crystal & symmetry & theory & real permittivity ε′ at 633 nm & imaginary dielectric function ε$_2$(633 nm) \\
\hline
Ti$_7$GaN$_2$ & No. 225 & DFT (r2SCAN) & 4.2 & 20 \\
TiTaNb$_4$ & No. 12 & DFT (r2SCAN) & -4.5 & 14 \\